DFT results

Crystal; Symmetry; Case; Method; Remark; Defect formation energy [eV]
Li2SiO3; Cmc21; neutral Si vacancy, 36-atom cell, from the pure elements; DFT (PBEsol); -; 11.35
Mg2Pb3S3Se2; Cm; neutral Pb vacancy (site 2 of 3), 30-atom cell, from the pure elements; DFT (PBEsol); doubtful; 2.01
Sc3Pt2Sn3; P31m; neutral Sc vacancy (VSc), 24-atom cell, chemical potentials of the pure elements; BEEF-vdW; doubtful: it includes the strain energy of another functional's geometry; 2.15
Ga3AlN2As2; Pm; neutral Al-on-As antisite (next to 1 Al and 3 Ga), 32-atom cell, from the pure elements; DFT (PBEsol); -; 1.11